Calculated properties

Within PBEsol + Boltzmann transport with electron-phonon scattering, Heusler LuPd2In [Fm-3m] (remark: the same calculation in r2SCAN missed its lab check) is found to have a resistivity due to electron-phonon scattering at 295 K of 15.8 μΩ cm and a λ_mfp at 295 K, from ρλ/ρe-ph of 6.32 nm.
Within PBEsol + Boltzmann transport with electron-phonon scattering, Hf2Pd intermetallic [I4/mmm] (remark: the same calculation in r2SCAN missed its lab check) is found to have an a-axis phonon-limited resistivity at 295 K of 14.8 μΩ cm, a phonon-limited electrical resistivity along c at 295 K of 16.7 μΩ cm, a phonon-limited resistivity 3/Tr(σ) at 295 K of 15.4 μΩ cm and a λ_mfp at 295 K, from ρλ/ρe-ph of 7.80 nm.
Within r²SCAN + Boltzmann transport with electron-phonon scattering, ZrCu2P2 [P-3m1] (remark: this method missed its lab check) is found to have an a-axis phonon-limited resistivity at 295 K of 27.5 μΩ cm, a phonon-limited electrical resistivity along c at 295 K of 16.3 μΩ cm, a phonon-limited resistivity 3/Tr(σ) at 295 K of 22.3 μΩ cm and a λ_mfp at 295 K, from ρλ/ρe-ph of 18.9 nm.
Within RPBE + Boltzmann transport with electron-phonon scattering, Hf2Cd intermetallic [I4/mmm] (remark: the same calculation in r2SCAN missed its lab check) is found to have an a-axis phonon-limited resistivity at 295 K of 37.5 μΩ cm, a phonon-limited electrical resistivity along c at 295 K of 46.6 μΩ cm, a phonon-limited resistivity 3/Tr(σ) at 295 K of 40.1 μΩ cm and a λ_mfp at 295 K, from ρλ/ρe-ph of 4.60 nm.
CrB-type ZrAl [Cmcm] was studied in PBEsol + Boltzmann transport (remark: the same calculation in r2SCAN missed its lab check), where its a-axis phonon-limited resistivity at 295 K equals 20.2 μΩ cm, its ρb(295 K), phonon-limited equals 56.4 μΩ cm, its phonon-limited electrical resistivity along c at 295 K equals 46.2 μΩ cm and its direction-averaged phonon-limited resistivity at 295 K equals 33.8 μΩ cm.
YIr2Si2 (yttrium iridium silicide) [I4/mmm] was studied in r²SCAN + Boltzmann transport (remark: this method missed its lab check), where its a-axis phonon-limited resistivity at 295 K equals 25.2 μΩ cm, its phonon-limited electrical resistivity along c at 295 K equals 11.1 μΩ cm and its direction-averaged phonon-limited resistivity at 295 K equals 17.7 μΩ cm.
Within r²SCAN + Boltzmann transport with electron-phonon scattering, La2CCl [R-3m] (remark: this method missed its lab check) is found to have an a-axis phonon-limited resistivity at 295 K of 33.9 μΩ cm, a phonon-limited electrical resistivity along c at 295 K of 176 μΩ cm, a phonon-limited resistivity 3/Tr(σ) at 295 K of 46.4 μΩ cm and a λ_mfp at 295 K, from ρλ/ρe-ph of 4.59 nm.
Within RPBE + Boltzmann transport with electron-phonon scattering, L12 TiIr3 (remark: the same calculation in r2SCAN missed its lab check) is found to have a resistivity due to electron-phonon scattering at 295 K of 13.5 μΩ cm and a λ_mfp at 295 K, from ρλ/ρe-ph of 5.87 nm.